compound	symmetry	case	functional	remark	result
KNiIrCl6	P312	-	HSE06	-	theoretical widest gap near the Fermi level 3.634 eV; theoretical gap between filled and empty levels 3.634 eV; largest spin moment on one atom 1.643 μB
Rh6Mg5Te	Cmmm	(010)-oriented surface, 6.6 Å thick layer	PBEsol	-	work function 4.32 eV
H2P2ZrO6	-	sheet	r2SCAN+rVV10	-	theoretical widest gap near the Fermi level 4.965 eV; theoretical gap between filled and empty levels 4.965 eV
ZnMgSe2	Pmn2_1	-	SevenNet-0 (machine-learned potential)	-	formation energy -0.98 eV per atom
CsCl-type CoTi	-	substitutional Ag on the Ti site, with 12.5% silver	PBEsol+DMFT	-	largest lasting moment of a d shell in the paramagnet 0.365 μB; largest instantaneous moment of a d shell 1.626 μB
Al8Fe4Hf	I4/mmm	-	PBEsol+DMFT	-	largest lasting moment of a d shell in the paramagnet 0.868 μB; largest instantaneous moment of a d shell 1.849 μB
Sn2TaS3Se3	P3m1	substitutional As on the Se site (site 1 of 3), 1/12 substitution	r2SCAN+rVV10+SOC	-	density of states within about 0.4 eV of the Fermi level 0.276 states/eV per atom
Zn6Cd4Te3SSe6	Pm	-	HSE06	doubtful: it includes the strain energy of another functional's geometry	energy of mixing from Cd2Zn3S2Se3 and Cd2Zn3Te2Se3 in the R3m structure 13.91 meV/atom
Ag4Pd2Ba	I4/mmm	neutral Pd vacancy, 28 atoms/cell	r2SCAN+SOC	-	density of states within about 0.4 eV of the Fermi level 0.304 states/eV per atom
Mn2V6Zr	C2/m	-	HSE06	-	theoretical band gap 0.00 eV
Al2NiTi	P4/mmm	(110)-oriented surface, 8.0 Å thick layer	r2SCAN	-	work function 4.45 eV
Pd3Pt2	I4/mmm	neutral Pt vacancy, 25 atoms/cell	rev-vdW-DF2	-	density of states within about 0.4 eV of the Fermi level 1.619 states/eV per atom
AgKF5	C2/m	(100)-oriented surface, 8.5 Å thick layer	r2SCAN+D3(BJ)	-	work function 8.91 eV
InCuAgAu	P3m1	-	SOGGA	-	density of states within about 0.2 eV of the Fermi level 0.309 states/eV per atom
ZrCaP2	R3m	(11-20)-oriented surface, 7.6 Å thick layer	LDA	doubtful: it includes the strain energy of another functional's geometry	surface energy 1.24 J/m²
MoWTi2C4	R3m	-	HSE06	-	density of states within about 0.2 eV of the Fermi level 0.283 states/eV per atom
KNaAuAsO4	I-4	-	PBEsol	-	volume 15.1 Å³ per atom
ilmenite-type nickel titanate	-	-	PBEsol	doubtful: two programs disagree under PBEsol	extinction coefficient at 193 nm 1.134
MnTeMoO6	-	substitutional N on the O site (3-fold site) in a sheet, 1/24 substitution	PBEsol	not the ground state	theoretical widest gap near the Fermi level 0.301 eV; theoretical gap between filled and empty levels 0.231 eV
copper(II) tantalate	Imm2	-	r2SCAN	doubtful	electron effective mass 2.28 electron masses
Fe3MnTe4	P-43m	-	PBEsol	not the ground state	volume 20.9 Å³ per atom
BiScSr2O6	R-3	-	r2SCAN	-	electron effective mass 0.63 electron masses
SnIn8Ca2	Cmmm	substitutional Sc on the Ca site, 1/6 substitution	PET-MAD-S 1.6 (machine-learned potential)	-	substitution energy 0.18 eV
SnAuAs	C2	-	optB88-vdW	-	bulk modulus 47 GPa
silver aluminate	I-42d	neutral native Ag interstitial, pure-element reservoirs, 32-atom supercell	MACE-MPA-0 (machine-learned potential)	-	formation energy 2.70 eV
ZrNi3S3	R-3	Pd substituting for Ni, 1 in 12	HSEsol	doubtful: the cells may be in different spin or electronic states, so their differences needn't come from the stated change	net spin moment of the cell 8 μB; largest spin moment on one atom 0.885 μB
Y5NiPb3	P63/mcm	-	r2SCAN	-	density of states within about 0.4 eV of the Fermi level 0.651 states/eV per atom
PdMnO4	C2/m	sheet, layer count 1	HSE06	not the ground state	ionization energy 9.30 eV
CeIr2Ge2	P4/nmm	(100) surface, 4.2 Å film	PBEsol	-	largest spin moment on one atom 0.000 μB
ZnHf2N	-	(11-20) film, roughly 10 angstroms thick, using the ordered phase's crystallographic axes, outermost zinc atoms replaced by magnesium	HSE06	-	density of states within about 0.2 eV of the Fermi level 0.351 states/eV per atom
VMnCsCl6	P312	(11-20)-oriented surface, 9.5 Å thick layer	r2SCAN	-	ionization energy 6.13 eV
Ag4Cu	I4/mmm	neutral Ag-on-Cu antisite, 25-atom cell	r2SCAN+SOC	-	density of states within about 0.4 eV of the Fermi level 0.249 states/eV per atom